- GaAl7N8 (space group Cm, #8), Mg incorporated on the Ga sublattice (Mg_Ga), an ordered alloy: DFT-HSE06 d_NN(Mg–N) at q = 0 1.99 Å, displacement of Mg from the lattice site in charge state 0 0.11 Å, d_NN(Mg–N) at q = -1 2.02 Å, displacement of Mg from the lattice site in charge state -1 0.02 Å
- InAl7N8 (space group Cm, #8), Mg incorporated on the In sublattice (Mg_In), an ordered alloy: DFT-r2SCAN d_NN(Mg–N) at q = 0 1.98 Å, displacement of Mg from the lattice site in charge state 0 0.05 Å, d_NN(Mg–N) at q = -1 2.01 Å, displacement of Mg from the lattice site in charge state -1 0.02 Å
- β-trisilicon tetranitride, Mg incorporated on the Si sublattice (Mg_Si): DFT-r2SCAN d_NN(Mg–N) at q = -1 1.92 Å, displacement of Mg from the lattice site in charge state -1 0.09 Å, d_NN(Mg–N) at q = -2 1.94 Å, displacement of Mg from the lattice site in charge state -2 0.07 Å
- wurtzite InN (space group P63mc), interstitial Mg: DD-RSH-CAM d_NN(Mg–N) at q = +2 2.10 Å